decomposition of surface-bound SiHOC(CH3)(CHC(CH3)(O)) to adsorbed acetylacetonate and adsorbed SiH on ruthenium (10-15), acac: acetylacetonate by RPBE//rev-vdW-DF2 (remark: a bond is so stretched that an adsorbate may be little more than its pieces; the saddle has no imaginary mode on a rigid slab; a lower path, on which other bonds change too, may exist; the barrier may be far too high, as the path may not begin at the reactant's lowest pose; the saddle is mainly another motion than the bond's breaking) -> E_TS − E_IS, with the adsorbed reactant as initial state 1.05 eV
surface reaction RhO(CH2CHCH2)_ads → RhO_ads + CH2CHCH2_ads over Rh(211) by optB88-vdW//rev-vdW-DF2 (remark: the same calculation in rev-vdW-DF2 missed its lab check) -> E_TS − E_IS, with the adsorbed reactant as initial state 0.14 eV
reaction MoH2(EtCp)2* → MoH2(cyclo[C(CH2CH2)CHCHCHCH])(EtCp)* + H* on Mo(110) by optB88-vdW//rev-vdW-DF2 (remark: the same calculation in rev-vdW-DF2 missed its lab check; it probably has a faster way to split) -> E_TS − E_IS, with the adsorbed reactant as initial state 0.79 eV, E_TS relative to the gas-phase reactant -3.80 eV
CCH2CH2CHCCH2CHC(a) → CCH2CH2CCCH2CHC(a) + H(a) on the Ir(211) facet by rev-vdW-DF2 (remark: this method missed its lab check) -> E_TS − E_IS, with the adsorbed reactant as initial state 0.95 eV
reaction O2* → 2 O* on Si-terminated MnP-type RhSi(011) (axes b < a < c) by rev-vdW-DF2 (remark: this method missed its lab check; it probably has a faster way to split) -> E_TS − E_IS, with the adsorbed reactant as initial state 0.00 eV, E_TS relative to the gas-phase reactant -2.20 eV
reaction CH* → C* + H* on Si/Ti-terminated C54-TiSi2(131) (axes a < b < c) by r²SCAN+rVV10//rev-vdW-DF2 (remark: the same calculation in rev-vdW-DF2 missed its lab check) -> E_TS − E_IS, with the adsorbed reactant as initial state 1.72 eV
the reaction tmm* → CH2C(CH)CH2* + H* on Ru/Si-terminated CsCl-type RuSi(110), tmm: trimethylenemethane by r²SCAN+rVV10//rev-vdW-DF2 (remark: the same calculation in rev-vdW-DF2 missed its lab check) -> E_TS − E_IS, with the adsorbed reactant as initial state 1.05 eV
the reaction CH3CH(CH)NCHCH* → CH3C(CH)NCHCH* + H* on Ni/Si-terminated NiSi(010) (axes b < a < c) by optB88-vdW//rev-vdW-DF2 (remark: the same calculation in rev-vdW-DF2 missed its lab check) -> E_TS − E_IS, with the adsorbed reactant as initial state 0.91 eV
surface reaction Al(CH3CH(CH2)CH3)Br(ads) → Al(CH3CH(CH2)CH3)(ads) + Br(ads) on Al3Ta(110) with Al termination by optB88-vdW//rev-vdW-DF2 (remark: the same calculation in rev-vdW-DF2 missed its lab check; the top lies below the separated reactants or products) -> E_TS − E_IS, with the adsorbed reactant as initial state 0.37 eV
reaction Ti(CH3CH(CH3)O)2* → Ti(CH3CH(CH3)O)(CH3C(CH3)O)* + H* on N/Ti-terminated TiN(100) by rev-vdW-DF2 (remark: this method missed its lab check; the barrier may be too low, as DFT didn't follow the whole path; the top lies below the separated reactants or products) -> E_TS − E_IS, with the adsorbed reactant as initial state 0.78 eV
the reaction MoH2Cp2* → MoHCp2* + H* on Si-terminated tetragonal MoSi2(112) by optB88-vdW//rev-vdW-DF2 (remark: the same calculation in rev-vdW-DF2 missed its lab check) -> E_TS − E_IS, with the adsorbed reactant as initial state 0.42 eV, E_TS relative to the gas-phase reactant -0.99 eV
reaction chd* → cyclo[CH2CHCHCHCHCH]* + H* on Mo/N-terminated β-Mo2N(001), chd: 1,3-cyclohexadiene by optB88-vdW//rev-vdW-DF2 (remark: the same calculation in rev-vdW-DF2 missed its lab check) -> E_TS − E_IS, with the adsorbed reactant as initial state 0.62 eV, E_TS relative to the gas-phase reactant -2.03 eV